[PBEsol+D3(BJ)] Ba2PBr (R-3m) (remark: without LO-TO splitting): top zone-centre optical mode = 227 cm^-1
[PBEsol] SrCdCr2O8 (I-4m2) (remark: without LO-TO splitting): top zone-centre optical mode = 935 cm^-1
[MACE-MPA-0 (machine-learned potential)] La2ZnPtO6 (R-3) (remark: without LO-TO splitting): top zone-centre optical mode = 591 cm^-1
[MACE-MPA-0 (machine-learned potential)] Mg6Te5Se (C2/m) (remark: without LO-TO splitting): top zone-centre optical mode = 253 cm^-1
[SevenNet-l3i5 (machine-learned potential)] Eu2Pt (Fm-3m) (remark: without LO-TO splitting): top zone-centre optical mode = 100 cm^-1
[MACE-MPA-0 (machine-learned potential)] Zr2SeS (P-3m1) (remark: without LO-TO splitting): top zone-centre optical mode = 316 cm^-1
[PET-OMat-S (machine-learned potential)] YAgAl (C2/m) (remark: without LO-TO splitting): top zone-centre optical mode = 318 cm^-1
[PBEsol] MnSO4 (Cmcm), -3.6% (001) biaxial strain, out-of-plane dimension fixed (remark: without LO-TO splitting): top zone-centre optical mode = 1232 cm^-1